Computed values

| Formula | Case | Method | Remark | Mean O 1s binding energy shift in the initial-state approximation, relative to the same atoms without the defect [eV] |
|---|---|---|---|---|
| amorphous indium gallium oxide with an atomic In:Ga ratio of 3:1 | 13 O atoms (those within 4 Å of the defect) at an O vacancy (charge 0; the missing O was bonded to 3 In and 1 Ga; nearest metals In at 1.9 Å, In at 2.2 Å, In at 2.5 Å, Ga at 3.1 Å and Ga at 3.5 Å) | DFT-r2SCAN | not checked against measurements; a learned potential made the glass; it may ionize in a larger cell; includes a lasting rearrangement of the glass | -0.21 |
| amorphous indium zinc oxide with an atomic In:Zn ratio of 1:3 | 12 O atoms (those within 4 Å of the defect) at an O vacancy (charge 0; the missing O was bonded to 2 In and 2 Zn; nearest metals In at 1.4 Å, Zn at 2.1 Å, In at 2.7 Å, Zn at 3.2 Å and Zn at 3.3 Å) | DFT-r2SCAN | not checked against measurements; a learned potential made the glass; includes a lasting rearrangement of the glass | 0.10 |